| formula | space group | case | functional | density of states within about 0.4 eV of the Fermi energy [states/eV per atom] |
|---|---|---|---|---|
| HfSeTe | Cm, monoclinic | neutral Hf-on-Te antisite defect (HfTe) (site 3 of 3), 27-atom cell | optB88-vdW | 0.462 |